HSE06-D3(BJ)//r2SCAN+rVV10 gives the etch step HF(g) → F (on 1 Al) + H (on 1 O), with the surface's O-Al and O-Al parted (HF splitting its H-F bond, starting over Al and O) on a-Al2O3 with F at an areal density of 7.2 × 10¹⁴ cm⁻² (1.11 nm² cell) (remark: not checked against measurements; one patch of a glass that a learned potential made; other bonds change too; the surface is metastable, as it has a lower form) an energy of the same dissociation (from the separated reactants to its lowest product found, which may be bonded otherwise than in the equation) of -1.94 eV.